Calculated properties

Crystal, Space group, Theory, Remark, Result
MnScAlSe4, "P3m1, No. 156", r2SCAN+rVV10, -, computed smallest direct gap 0.21 eV
Au4ZrO4, "R-3m, No. 166", r²SCAN, -, magnetization M 0.00 Bohr magnetons per atom
Na3CrO4, "Pmn2_1, No. 31", r2SCAN+U, the magnetic order is undecided, largest atomic magnetic moment 0.78 Bohr magnetons; net magnetization 0.10 T; ferromagnetic stabilization energy relative to the lowest competing magnetic order 1 meV per magnetic atom
LaPtAl, "P-6m2, No. 187", r²SCAN, -, average volume per atom 23.4 Å3/atom